Calculated properties

DFT (PBEsol) predicts that the V_Cd (q = 0) defect (site 3 of 3) in CdSe (cadmium(II) selenide) (R3m, no. 160) (24-atom supercell) (remark: doubtful: the moment doesn't fit the electron count, so bands are partly filled on this k-mesh) has a calculated widest DOS gap near the Fermi level EF of 0.689 eV and a calculated electronic gap between occupied and empty levels of 0.000 eV. Experiment gives CdSe (phase not stated) a band gap of 1.7 eV (n-type electrode). r2SCAN+rVV10 gives the V_Br (q = 0) defect in Rb₂CdCl₂Br₂ (I4/mmm, no. 139) (35-atom supercell) a calculated widest DOS gap near the Fermi level EF of 3.023 eV and a calculated electronic gap between occupied and empty levels of 0.000 eV. r2SCAN meta-GGA predicts that V substituting for Zn in ilmenite-type ZnTiO3 (R-3) (12.5% V) has a calculated widest DOS gap near the Fermi level EF of 2.610 eV and a calculated electronic gap between occupied and empty levels of 0.688 eV. When undoped ZnTiO3 (R-3) is measured, the band gap is 3.1 eV. r2SCAN+D3(BJ) predicts that S (elemental sulfur) (P2₁2₁2₁, no. 19) has a calculated widest DOS gap near the Fermi level EF of 1.825 eV and a calculated electronic gap between occupied and empty levels of 1.825 eV. Measurements on S (native sulfur, Fddd) find a band gap of 2.6 eV (approximate).